Computed values

## intermetallic YMn2Sn2 (Fmmm)
r2SCAN results
magnetization M: 1.56 μ_B/atom

## intermetallic HfAg2Au (I4/mmm)
MACE-MPA-0 (machine-learned potential) results
compression modulus: 124 GPa

## GaNaSe2S (Cm)
HSEsol results
average volume per atom: 23.2 Å³ per atom

## intermetallic Cu2Al3 (P-3m1), strained +1.2% in shear between [11-20] and [0001]
PET-OMat-S (machine-learned potential) results
strain-induced change in total energy: 0.228 meV per atom
shear stress: 0.419 GPa

## K2AuCoO4 (Pm)
PBEsol results
average volume per atom: 18.4 Å³ per atom

## intermetallic CaLaIrCu (P3m1)
r2SCAN results
average volume per atom: 24.4 Å³ per atom

## GaNaGeO4 (I-4)
r²SCAN+rVV10 results
hole effective mass (harmonic mean over directions): 2.546 m0

## Ta2GeC (P6_3/mmc)
r2SCAN results
electronic density of states near the Fermi level (within about 0.2 eV): 0.285 states/eV per atom

## Pb5CdSe6 (C2/m)
HSE06 results
average volume per atom: 28.3 Å³ per atom

## intermetallic ZrTi4Mn (P-1)
r2SCAN results
average volume per atom: 16.8 Å³ per atom

## Ni2AlGe (nickel aluminum germanide) (P4/mmm)
LDA results
remark: doubtful: the cell and its end members may not have kept one structure
excess enthalpy over a mechanical mixture of Pm-3m NiAl and Pm-3m NiGe: -18.98 meV per atom

## VY2AsO8 (I-4m2)
PBEsol results
maximum phonon frequency at Γ (simulation cell): 896.0 cm-1
excess enthalpy over a mechanical mixture of I41/amd YVO4 and I41/amd YAsO4: -0.222 meV per atom
VRH shear modulus G: 53.75 GPa
E_Hill: 142.6 GPa
Poisson's ratio (Voigt–Reuss–Hill average): 0.327
polycrystalline longitudinal elastic wave velocity vl: 6.775 km/s

## YPdGe2 (R-3m)
PBEsol results
room-temperature resistivity: 25.3 μΩ cm

## Mg2ZnAs2 (magnesium zinc arsenide) (P3m1)
HSE06 results
calculated VBM–CBM gap: 1.15 eV

## rhombohedral La2MnNiO6 (R-3)
HSE06 results
average volume per atom: 11.5 Å³ per atom

## LaSeO3H (P2_1/m)
PBEsol results
hole effective mass (harmonic mean over directions): 0.898 m0